Computed values

crystal	symmetry	theory	formation energy [eV per atom]
NaSn(BF4)F2	P1, No. 1	r2SCAN meta-GGA	-2.87